{"formula": "amorphous Ga-Zn oxide (Ga:Zn = 5:1)", "case": "O atom (bonded to 3 Ga; 3.32 Å from the defect) at an O vacancy (charge 0; the missing O was bonded to 3 Ga; nearest metals Ga at 1.3 Å, Ga at 1.4 Å, Ga at 3.0 Å, Ga at 3.2 Å and Ga at 3.5 Å)", "xc": "r²SCAN", "remark": "not checked against measurements; a learned potential made the glass; includes a lasting rearrangement of the glass; with the core hole its sign may differ", "initial-state contribution to the O 1s binding energy shift from the average over O atoms in the defect-free film [eV]": 0.45, "initial-state chemical shift of the O 1s XPS binding energy from the same atom's defect-free value [eV]": 0.09}
{"formula": "bare CoSi2(111), ending in a Si-Co-Si trilayer", "case": "ordered monolayer of the phosphonic acid C8H19O3P (R-PO(OH)2 → RPO3H* + ½ H2, R = octyl), 3.28 molecules per nm², 2 per cell", "xc": "BEEF-vdW on rev-vdW-DF2 geometries", "remark": "this kind of calculation missed its lab check; such changes were mostly too negative; includes a rearrangement of the surface", "work function shift ΔΦ on coating [eV]": -2.30}
{"formula": "Al3Sc (L12, Cu3Au structure type), Σ5 (310)[001] symmetric tilt GB, Mg on Al site", "case": "one solute atom per 1.06 nm²", "xc": "r²SCAN", "remark": "not checked against measurements", "Rice-Wang ΔW_sep per solute, most favorable free-surface site on either side of the fracture (< 0 embrittling) [eV]": -0.23, "change in work of separation per unit area (solute at its most stable site on either fracture surface) [J/m^2]": -0.03, "FS segregation energy of the solute from a substitutional site in bulk Al3Sc, minimum-energy site on either fracture surface (negative = bound) [eV]": -0.57}
{"formula": "zinc-blende CdTe", "case": "Ge on the Te site", "xc": "r²SCAN+rVV10", "remark": "the spin is unsure", "no. of unpaired e⁻ (charge +2)": 0.0, "no. of unpaired e⁻ (charge -1)": 1, "no. of unpaired e⁻ (charge -2)": 0.0}
{"formula": "amorphous 1:4:1 indium-gallium-zinc oxide", "case": "Zn atom (bonded to 4 O at 1.96 to 2.00 Å) (the lower in coupling of 2 such), defect-free, quenched sample 3", "xc": "HSE06 on r²SCAN geometries", "remark": "such values missed their lab check; a learned potential made the glass", "electric quadrupole interaction constant C_Q(⁶⁷Zn) [MHz]": 18.1}
{"formula": "zirconium carbide (ZrC)", "sg": "Fm-3m, No. 225", "case": "Ta on the Zr site", "xc": "r²SCAN", "remark": "not checked against measurements", "Ta impurity formation energy, referenced to bulk Ta and bulk Zr [eV]": 0.23}
{"formula": "rutile O2Ti", "sg": "P4_2/mnm, No. 136", "case": "Au on the Ti site, net spin 1 μB at charge 0 and 0 μB at charge -1, in a metastable form at charge 0 and -1", "xc": "r²SCAN", "remark": "one charge is never the lowest (negative U); depends on the cell's size; a lower state was found", "configuration coordinate displacement ΔQ for the 0/-1 transition [amu^½ Å]": 2.18, "ΔR_max between charge states 0 and -1 [angstrom]": 0.25}
{"formula": "wurtzite OZn", "case": "complex formed by N on the O site and Cu on the Zn site, charge +3, spin 1/2, about Cs symmetry, nucleus: O with 4 Zn at 1.89 to 1.99 Å, 4.05 Å from the atom with the most spin", "xc": "PBEsol on HSE06 geometries", "remark": "may be spin-contaminated", "a_iso(¹⁷O) [MHz]": -0.29, "A_dip(¹⁷O) (A∥ = A_iso + 2A_dip) [MHz]": -0.16, "C_Q(¹⁷O) [MHz]": -1.14, "net unpaired spin inside the atomic Voronoi polyhedron [electrons]": 0.000}